Computed values

Compound & Case & Functional & Remark & Quadrupole coupling C_Q of ¹⁷O [MHz] \\
\hline
amorphous InGaZnO$_4$ (a-InGaZnO$_4$) & O atom (bonded to 2 In and 1 Ga; 3.43 Å from the defect) at interstitial H (charge -1; as a hydroxyl; nearest metals Zn at 2.3 Å, Ga at 2.5 Å, Zn at 2.8 Å, Ga at 2.9 Å and Ga at 3.2 Å) & HSE06 on r2SCAN geometries & such values missed their lab check; a learned potential made the glass; it may ionize in a larger cell; metals trap two of the electrons, and in HSE06 such forms are almost never as stable as charge +1; includes a lasting rearrangement of the glass & 3.81 \\